DFT results

* ZrN [Fm-3m], Li on Zr's site: r²SCAN Li Bader charge 0.90 e, local magnetic moment on Li 0.0 μ_B, relaxation volume -3.4 Å3, shortest Li-N interatomic distance 2.31 angstrom
* C<sub>2</sub>H<sub>2</sub> adsorption on Ni-terminated δ-Ni<sub>2</sub>Si(100), axes ordered b < a < c: rev-vdW-DF2 ZPE change on adsorption 0.09 eV, net Bader charge of the adsorbate -1.33 e, adsorbate-induced work function change, one adsorbate per 1.05 nm² -0.35 eV, largest harmonic frequency of the adsorbed species 3032 1/cm
* amorphous InGaZnO4 (cooled at 270 K/ps), O atom (bonded to 1 In and 2 Ga; 3.26 Å from the defect) at an O vacancy (charge +2; the missing O was bonded to 3 In and 1 Ga; nearest metals In at 2.0 Å, In at 2.2 Å, Ga at 2.8 Å, In at 2.8 Å and In at 3.5 Å): r²SCAN (remark: not checked against measurements; a learned potential made the glass; the structure isn't a minimum in HSE06; includes a lasting rearrangement of the glass; without the cell's charged background, about 0.2 eV higher per unit of positive charge; with the core hole its sign may differ) O 1s BE shift (initial state only) vs. mean O BE of the defect-free film 0.04 eV, ΔE<sub>B</sub>(O 1s, initial state) with respect to the same site in the defect-free cell -0.23 eV
* step in which adsorbed MoO<sub>2</sub>Cl<sub>2</sub> and adsorbed H react to give adsorbed MoO<sub>2</sub>Cl and adsorbed HCl on Mo(111): harmonic transition-state theory on rev-vdW-DF2 (remark: this method missed its lab check on barriers; probably too high; only an estimate, as no saddle converged; a reactant or product has no intact minimum) 200 °C forward rate constant per site at unit coverages, log10(k/s⁻¹) -12.6, 300 °C forward rate constant per site at unit coverages, log10(k/s⁻¹) -7.7, 400 °C forward rate constant per site at unit coverages, log10(k/s⁻¹) -4.2
* hydrogen-terminated Si(001)-2×1 surface with SB steps in the rebonded configuration, reaction Si3H8(g) + H* → Si2H5* + SiH4(g) (exchange with a surface group; the molecule's Si atom gives one of its own H atoms to the leaving group, and takes the surface's) at a surface Si atom that is rebonded to a step, slab model with a 4.73 nm² lateral cell: ωB97M-V//r2SCAN+rVV10 with a CCSD(T) cluster correction (remark: not checked against measurements) binding energy before reaction (negative if bound) -0.57 eV, E(separated products) − E(separated reactants) -0.49 eV, energy change from separated reactants to products still adsorbed on the surface -0.81 eV, desorption energy of the gas-phase product 0.32 eV
* HF-induced splitting of the Si–N bond in a water-solvated silicon nitride cluster (Si(NH<sub>2</sub>)<sub>2</sub>F-NHSiH<sub>3</sub>), with 3 extra explicit water molecules and 1 M etchant, via an associative route: ωB97M-V/SMD//B3LYP-D4 (remark: this method missed its lab check; probably overstates the barrier, as another protonated group would leave first; another path, with a much lower barrier, may be taken instead; ωB97M-V's Si-N barriers are far below those from measured etch rates) activation free energy at 25 °C (largest rise from the reactants or any earlier minimum) 55.7 kJ/mol, log10 of the reaction rate per bond in 1/s from the Eyring equation at 25 °C with 1 M etchant 3.0
* alpha-quartz silicon(IV) oxide, Al atom occupying a Si lattice site paired with a C atom occupying a Si lattice site, q = 0, S = 1/2, approximately C1 symmetry: PBEsol on HSE06 geometries sum of Al atomic spin populations 0.00 electrons, sum of C atomic spin populations 0.00 electrons, sum of O atomic spin populations 1.01 electrons, sum of Si atomic spin populations -0.01 electrons
* transition state of the gas-phase protolysis Cu(hfac)(vtms) + HCl → Cu(vtms)Cl + Hhfac, singlet path; Hhfac: hexafluoroacetylacetone (enol), hfac: hexafluoroacetylacetonate, vtms: vinyltrimethylsilane, SiC5H12: ωB97X-D3(BJ) length of the developing hydrogen–oxygen bond 1.42 angstrom, Mayer bond order of the forming H-O bond 0.20